Compound  Space group  System  measured  Theory  Compression modulus [GPa]
trigonal intermetallic Hf3Mn4Ni9  #164  -  -  r²SCAN  131
cubic intermetallic Hf3Pd4Bi4  #215  -  -  r²SCAN  101
monoclinic Fe10O13(OH)2Br2  #5  -  -  r²SCAN+U+rVV10  41
Na4CuO3  Cm  -  -  r²SCAN+U  54
tetragonal intermetallic Fe2IrBe  #129  -  -  r²SCAN  192
tetragonal ThFe2GeC  #99  -  -  r²SCAN  109
orthorhombic magnesium hafnium tantalum nitride MgHfTa2N4  #51  -  -  r²SCAN  293
Co4(CN2)N3  P-4m2  -  -  r²SCAN  147
hexagonal molybdenum cobalt phosphide MoCoP2  #194  -  -  r²SCAN  221
orthorhombic NFO  #24  -  NiFe2O4 (Fd-3m): bulk modulus 198.2 GPa  r²SCAN+U  189
NaMgScTe3  R3m  -  -  r²SCAN  35
rhombohedral hafnium tantalum cobalt silicide Hf2Ta4Co6Si  #166  -  -  r²SCAN  228
tetragonal intermetallic Co9Al  #83  -  -  r²SCAN  193
monoclinic Y2Be2[B2O6(OH)](OH)3  #4  -  -  r²SCAN  151
orthorhombic Nb2V5MnSiB4  #44  nonmagnetic calculation  -  r²SCAN  229
wurtzite lithium chloride  -  -  LiCl (Fm-3m): bulk modulus 29.7 GPa (ultrasonic)  r²SCAN  26
monoclinic nickel iron titanium oxide Ni7Fe10TiO24  #12  -  -  r²SCAN  201
orthorhombic nickel monophosphide  #61  -  -  r²SCAN  163
LiAu6Sn9  P3m1  -  -  r²SCAN  73
Cs2NiFeO4  P-1  -  -  r²SCAN+U  62
rhombohedral intermetallic Ti2W5Fe6  #166  -  -  r²SCAN  208
FeAl2B2  P4/mbm  -  -  PBEsol  208
rhombohedral intermetallic Fe7CoRh6  #148  -  -  r²SCAN  211
monoclinic Fe6SiB  #11  -  -  r²SCAN  179
KCoO2  I-42d  -  -  r²SCAN  62
rhombohedral Rb8Sr6Lu6SnTe7O42  #148  -  -  r²SCAN  144
orthorhombic vanadium chromium carbide VCr2C  #63  -  -  r²SCAN  302
monoclinic magnesium metasilicate  #12  -  MgSiO3 (perovskite, Pnma): bulk modulus 258 GPa (K' assumed 4, DAC powder XRD)  r²SCAN  180
ScFeAl  Imma  -  -  PBEsol  114
orthorhombic intermetallic Mn2CoRu5  #25  -  -  r²SCAN  220
tetragonal iron indium rhenium oxide FeInReO6  #113  -  -  r²SCAN  198
rhombohedral lithium calcium copper sulfide Li3CaCuS3  #160  -  -  r²SCAN  57